First-principles data

When germanium (111), monolayer hydrogen-terminated (one H per top Ge atom), after 7.2 H per nm² are replaced by bromine (surface area of 1.25 nm² per cell) is calculated with r²SCAN+rVV10 (remark: this method missed its lab check on level shifts), the highest occupied level of the slab's upper half (relative to vacuum) is -5.69 eV and the lowest unoccupied level of the slab's upper half (relative to vacuum) is -5.02 eV.

When GaN(10-10), with one NH2 on each top Ga and one H on each top N, after replacing 4.1 NH2 per nm² by F (0.99 nm² cell) is calculated with r²SCAN+rVV10, the highest occupied level of the slab's upper half (relative to vacuum) is -6.62 eV and the lowest unoccupied level of the slab's upper half (relative to vacuum) is -4.01 eV.